Compound & Symmetry & Method & K0 [GPa] \\
\hline
ZnMgGe2As3P & P1, No. 1 & r2SCAN+rVV10 & 69 \\